compound; symmetry; functional; magnetic moment [μB/atom]
Cu₂CoSc₃; Cmmm, no. 65; HSE12s; 0.08